| formula | space group | system | expt. | theory | remark | calculated E_g^dir [eV] |
|---|---|---|---|---|---|---|
| SnHg2Pb4Te7 | R3m, #160 | - | - | HISS | doubtful: the gap is so narrow that the bands may be crossed or inverted | 0.640 |
| OsThH6 | R-3m, #166 | - | - | HISS | - | 4.269 |
| Rb2GeF4Br2 | I4/mmm | +2.25% biaxial strain in the (100) plane | - | hybrid DFT (HSE06) | - | 5.433 |
| Li5H4F | C2/m, #12 | - | - | hybrid DFT (HSE06) | - | 5.296 |
| MgBaAsBr | P4/nmm, #129 | - | - | PBE0-1/3 | - | 3.176 |
| double perovskite NbAlSr2O6 | - | ε_[110] = +0.8%, uniaxial | - | DD-PBE0 | - | 5.113 |
| BiTlS2 | R-3m, #166 | - | band gap = 0.4 eV | WC | - | 0.378 |
| ZnSnP2 | P-4m2 | - | ZnSnP2 (chalcopyrite, I-42d): band gap = 1.45 eV | hybrid DFT (HSE06) | - | 1.400 |
| GaIn3S3Se3 | R3, #146 | under biaxial strain of -3% in the (0001) plane, other dimensions fixed | - | DFT (r2SCAN) | - | 0.334 |
| Mg5S3SeTe | Imm2 | - | - | revPBE0+SOC | - | 3.288 |
| Ti2PbBaO6 | P4mm, #99 | - | - | DD-RSH-CAM+SOC | - | 4.463 |
| K2TeS2 | Cmc21, #36 | - | - | DFT (r2SCAN) | - | 1.377 |
| PtBe5 | F-43m, #216 | under biaxial strain of -3.6% in the (001) plane, other dimensions fixed | - | DFT (LDA) | doubtful: the gap is so narrow that the bands may be crossed or inverted | 0.747 |
| NbGaO4 | I-4, #82 | ε_[110] = -1%, uniaxial | - | evGW0@PBEsol | - | 7.323 |
| Zn2OS | I-42d | -3.6% biaxial strain in the (100) plane | - | DFT (r2SCAN) | - | 1.733 |
| Zn3HgSTe3 | P3m1, #156 | - | - | hybrid DFT (HSE06) | - | 0.525 |